When N8YZr5 (Pmn21) is calculated with r2SCAN meta-GGA, the ΔHf is -1.68 eV atom⁻¹.
We ran HSE06 hybrid DFT on GeSi4Th2Y (Fdd2) and found that its ΔHf is -0.73 eV atom⁻¹.
We ran r2SCAN meta-GGA on Cr3Se2Te2 (C2/m) and found that its ΔHf is -0.65 eV atom⁻¹.
When MgNiIn (F-43m) is calculated with r2SCAN meta-GGA, the ΔHf is -0.10 eV atom⁻¹.
When B5In2Mo2Nb3 (Cmcm) is calculated with r2SCAN+rVV10, the ΔHf is -0.59 eV atom⁻¹.
As measured, MoC (phase not stated) has a formation enthalpy of -8.368 kJ/mol (298 K). We ran r2SCAN meta-GGA on MoC (Immm) and found that its ΔHf is -0.11 eV atom⁻¹.
We ran r2SCAN meta-GGA on SeSiZr2 (Cmcm) and found that its ΔHf is -1.23 eV atom⁻¹.
We ran r2SCAN+rVV10 on RbCuBeTe2 (Cmme) and found that its ΔHf is -0.59 eV atom⁻¹.
We ran r2SCAN+U on Mo31NO47Si (P1) and found that its ΔHf is -1.90 eV atom⁻¹.
When AgBa2SbTe (P63/mmc) is calculated with r2SCAN+rVV10, the ΔHf is -1.40 eV atom⁻¹.
When Ti4N5 (I4/m) is calculated with r2SCAN meta-GGA, the ΔHf is -1.73 eV atom⁻¹.
We ran r2SCAN meta-GGA on Ba4O12W3 (R-3m) and found that its ΔHf is -2.83 eV atom⁻¹.
In the lab, OsSi (P213) shows a formation enthalpy of -65.2 kJ/mol (298 K). When FeSi-type OsSi is calculated with r2SCAN meta-GGA, the ΔHf is -0.37 eV atom⁻¹.
We ran HSE06 hybrid DFT on GeMo2O8 (Pnnm) and found that its ΔHf is -1.80 eV atom⁻¹.
We ran r2SCAN+rVV10 on Cs2P2Si (Ibam) and found that its ΔHf is -0.64 eV atom⁻¹.
We ran r2SCAN meta-GGA on Al13Ti7 (P4/mmm) (ISPIN = 1) and found that its ΔHf is -0.40 eV atom⁻¹.
When Mg5O8Sc2 (Immm) is calculated with r2SCAN meta-GGA, the ΔHf is -3.14 eV atom⁻¹.
We ran r2SCAN+rVV10 on B2La3N3Ni2 (I4/mmm) and found that its ΔHf is -1.19 eV atom⁻¹.
We ran HSE06 hybrid DFT on Cd11F2O18Si4 (P4mm) and found that its ΔHf is -1.83 eV atom⁻¹.
When AgC2InO6 (R-3) is calculated with HSE06 hybrid DFT, the ΔHf is -1.31 eV atom⁻¹.
We ran r2SCAN meta-GGA on Ir3Se6Te2 (R-3) and found that its ΔHf is -0.30 eV atom⁻¹.
When YbGe2As2 (R-3m) is calculated with r2SCAN+D4, the ΔHf is -0.48 eV atom⁻¹.
When C4TaTiW2 (P-3m1) is calculated with r2SCAN meta-GGA, the ΔHf is -0.42 eV atom⁻¹.
Measurements on LiO4Re (phase not stated) find a formation enthalpy of -253.4 kcal/mol, or -1.831 eV/atom (298 K). When LiO4Re (C2/m) is calculated with r2SCAN meta-GGA, the ΔHf is -1.99 eV atom⁻¹.
We ran GGA-PBEsol on Hf4ScTe4 (I4/m) and found that its ΔHf is -0.70 eV atom⁻¹.
We ran rev-vdW-DF2 on HoSeCl (Pmmn) and found that its ΔHf is -2.15 eV atom⁻¹.
We ran r2SCAN+rVV10 on Al3Gd4Nb2O16Tl (P21/c) and found that its ΔHf is -3.34 eV atom⁻¹.
We ran r2SCAN meta-GGA on perovskite CaO3Rh (Pnma) and found that its ΔHf is -1.88 eV atom⁻¹.
When CaRhSi (P4/nmm) is calculated with r2SCAN meta-GGA, the ΔHf is -0.89 eV atom⁻¹.
We ran r2SCAN meta-GGA on EuTa7O19 (P-6c2) and found that its ΔHf is -3.15 eV atom⁻¹.
When GaInSb2 (I-42d) is calculated with r2SCAN+rVV10, the ΔHf is -0.20 eV atom⁻¹.
When N4TaTi3 (R-3m) is calculated with r2SCAN meta-GGA, the ΔHf is -1.71 eV atom⁻¹.